Calculated properties

compound; case; theory; maximum F–Nb–N valence angle [deg]
gaseous Nb(NtBu)F3⁻; doublet, anion of: (tert-butylimido)trifluoroniobium; ωB97X-D3(BJ); 134